Computed values

Ru2Y3Ge4 in C2/m, monoclinic, (010) slab, 8.6 Å slab / GGA-PBEsol / vacuum work function 3.92 eV
InSc2S in R3m, rhombohedral, (11-20) slab, 8.8 Å slab / rev-vdW-DF2 / vacuum work function 3.26 eV
NiCo2La6 in P-31m, trigonal, (11-20) slab, 10.3 Å slab / GGA-PBEsol / vacuum work function 2.67 eV
GaAgLa6 in I4/mmm, tetragonal, (100) slab, 8.0 Å slab / HSEsol / vacuum work function 2.93 eV
Al4Ni3Rh in P4/mmm, tetragonal, (110) slab, 4.1 Å slab / GGA-PBEsol / vacuum work function 4.81 eV
SrPtAs in I41md, (100) surface, 12.8 Å film / r²SCAN / vacuum work function 3.24 eV
AlGa2AgLa in I-4m2, tetragonal, (100) slab, 4.3 Å slab / SG4 / vacuum work function 3.74 eV
Ga2In2Mg in P4/mbm, tetragonal, (100) slab, 3.6 Å slab / GGA-PBEsol / vacuum work function 3.95 eV
Co4Cu, (110) film, about 12 Å thick ({210} on the underlying cubic axes), with Ni for the outermost Co / r²SCAN / vacuum work function 4.24 eV
IrRu2Sc3 in P-3m1, trigonal, (10-10) slab, 11.7 Å slab / HSEsol / vacuum work function 3.78 eV
ScGeTe3 in P2_1/m, monoclinic, two-dimensional structure, 1 ML / r2SCAN+rVV10 / vacuum work function 5.46 eV
Sc5PSe4 in I4/m, tetragonal, (100) slab, 12.8 Å slab / HSE03 / vacuum work function 2.85 eV
In2SrP2 in R-3m, rhombohedral, (11-20) slab, 6.1 Å slab / WC (remark: doubtful) / vacuum work function 3.49 eV
Ca2AlF8 in C2/m, (100) surface, 13.1 Å film / r²SCAN / vacuum work function 7.84 eV
Ag2Au8Cr in P-1, triclinic, (100) slab, 9.8 Å slab / HSE (remark: not the ground state) / vacuum work function 4.75 eV
Hf2PtAu in P21/m, (100) surface, 10.2 Å film / GGA-PBEsol / vacuum work function 3.87 eV
Y5GeTe4, slab cut parallel to the (001) plane, approximately 9 Å thick, with Lu on the outermost Y sites / HSE / vacuum work function 3.00 eV
PtCu3Zn in C2/m, (001) surface, 16.5 Å film / r²SCAN / vacuum work function 4.21 eV
GaCo2Ge in Fm-3m, cubic, (110) slab, 6.1 Å slab / r²SCAN (remark: doubtful) / vacuum work function 4.70 eV
Zr3Pt2AuAl3 in P-62m, (10-10) surface, 5.9 Å film / DFT-LDA / vacuum work function 3.36 eV
Al3CuY2 in P6_3/mmc, hexagonal, (10-10) slab, 14.3 Å slab / GGA-PBEsol / vacuum work function 3.25 eV
Al2AuMg8 in Immm, orthorhombic, (001) slab, 21.4 Å slab / r2SCAN+rVV10 / vacuum work function 4.06 eV
AlCuCoIr, slab cut parallel to the (110) plane, approximately 8 Å thick, with Ni on the outermost Al sites / HSE03 (remark: doubtful) / vacuum work function 4.47 eV
ZrNiCuSi2 in I-4m2, (100) surface, 7.4 Å film / GGA-PBEsol / vacuum work function 4.51 eV
Ni2FeNb in I4/mmm, tetragonal, (100) slab, 3.6 Å slab / GGA-PBEsol / vacuum work function 4.27 eV
IrTi4Zr in C2/m, monoclinic, (100) slab, 8.1 Å slab / r²SCAN / vacuum work function 3.50 eV
RuO2 in P42/mnm, (110) surface, 6.3 Å film / HSEsol / vacuum work function 6.25 eV [measured: RuO2 (P42/mnm): work function 5.1 eV]
In8Sn3 in C2/m, (110) surface, 4.3 Å film / HSE / vacuum work function 4.10 eV
GdCu2In in Fm-3m, (110) surface, 9.3 Å film / r²SCAN / vacuum work function 3.48 eV
Sc2Ir6B in Fm-3m, (111) surface, 13.8 Å film / r²SCAN / vacuum work function 5.16 eV
Ni2Mo, slab cut parallel to the (001) plane, approximately 11 Å thick, with Pt on the outermost Ni sites / r²SCAN / vacuum work function 4.67 eV
LaRuPdSi2 in I-4m2, (100) surface, 6.2 Å film / r2SCAN+SOC / vacuum work function 3.82 eV